With DFT-r2SCAN, we obtain for monoclinic Ce3EuErN5 (C2/m, monoclinic) a cell volume per atom of 15.9 A^3/atom.
Calculations on tetragonal Cu4Si3 (I-4m2, tetragonal) with DFT-r2SCAN yield a cell volume per atom of 14.1 A^3/atom.
Calculations on trigonal Zn3AlSb3 (P3, trigonal) with r2SCAN+rVV10 yield a cell volume per atom of 23.7 A^3/atom.
With r2SCAN+rVV10, we obtain for monoclinic Bi2IrVTe6 (P2_1, monoclinic) a cell volume per atom of 28.8 A^3/atom.
Calculations on rhombohedral GaNbO3 (R-3, rhombohedral) with DFT-r2SCAN yield a cell volume per atom of 16.6 A^3/atom.
Calculations on PtSnO (P-1) with r2SCAN+rVV10 yield a cell volume per atom of 15.3 A^3/atom.
With DFT-HSE06, we obtain for trigonal La2Tc3O9 (P-3c1, trigonal) a cell volume per atom of 12.8 A^3/atom.
Calculations on trigonal Li5GaS4 (P3_121, trigonal) with r2SCANh yield a cell volume per atom of 16.8 A^3/atom.
With r2SCAN+rVV10, we obtain for monoclinic YRu3P4 (Pc, monoclinic) a cell volume per atom of 15.8 A^3/atom.
With DFT-r2SCAN, we obtain for cubic W7Ge (Im-3m, cubic) a cell volume per atom of 15.7 A^3/atom.
Calculations on Cu3Re2O10 (R-3m) with r2SCAN+U yield a cell volume per atom of 15.7 A^3/atom.
Calculations on cubic Fe2CoCu (Fm-3m, cubic) with DFT-r2SCAN yield a cell volume per atom of 11.7 A^3/atom.